Task: estimate the rev-vdW-DF2 result for Al(dmap)(CH3) adsorbed on Al-terminated θ-CuAl2(001) (dmap: 1-dimethylamino-2-propoxide).
Answer: d(Al–N) in the adsorbate 2.12 Å and longest carbon-nitrogen bond length in the adsorbate 1.49 Å